TaV₂B₆ (P6/mmm, no. 191) / r²SCAN / shear modulus G: 240.7 GPa / Young's modulus of elasticity: 570 GPa
6R-CaSi₂ / r²SCAN / shear modulus G: 43.9 GPa / Young's modulus of elasticity: 108 GPa
PbGa2O4 (Ama2) / r2SCAN+rVV10 / shear modulus G: 32 GPa / Young's modulus of elasticity: 84 GPa
LaCuSiSe₄ (I4̄, no. 82) / r2SCAN+rVV10 / shear modulus G: 22.4 GPa / Young's modulus of elasticity: 58.8 GPa
NaPF6 (Fm-3m) / PBE / shear modulus G: 9.1 GPa / Young's modulus of elasticity: 24 GPa
YAlSi (Cmcm, no. 63) / r²SCAN / shear modulus G: 69 GPa / Young's modulus of elasticity: 166 GPa
Ag5Au3Hg4P8 (P2/m) / r2SCAN+rVV10 / shear modulus G: 19 GPa / Young's modulus of elasticity: 51 GPa
Ni₃Pt₃Ge₂Si (P6̄2m, no. 189) / r²SCAN / shear modulus G: 57 GPa / Young's modulus of elasticity: 157 GPa
BaCu(CO3)F2 (P63/m) / r2SCAN+rVV10 / shear modulus G: 39 GPa / Young's modulus of elasticity: 100 GPa
K₂NaAlF₆ (Fm3̄m, no. 225) / PBE / shear modulus G: 26.6 GPa / Young's modulus of elasticity: 66 GPa
BiPtSe (P2₁3, no. 198) / r²SCAN / shear modulus G: 36 GPa / Young's modulus of elasticity: 95 GPa
Sc₂Zr₇In (P2₁/m, no. 11) / r²SCAN / shear modulus G: 42 GPa / Young's modulus of elasticity: 107 GPa
SmRhIn₂ (Cmcm, no. 63) / PBE / shear modulus G: 27.3 GPa / Young's modulus of elasticity: 74 GPa
GdMnAu2 (R-3m) / r²SCAN / shear modulus G: 32 GPa / Young's modulus of elasticity: 87 GPa
CaLaIr₄ (F4̄3m, no. 216), non-spin-polarized / r²SCAN / shear modulus G: 55 GPa / Young's modulus of elasticity: 150 GPa
Os2Ir3Be4 (I4/mmm) / r²SCAN / shear modulus G: 158 GPa / Young's modulus of elasticity: 400 GPa